{"compound": "ZrHf3S8", "system": "sheet, on the lattice of ZrPb3S8", "method": "PBE+rVV10L", "calculated smallest direct gap [eV]": 1.563}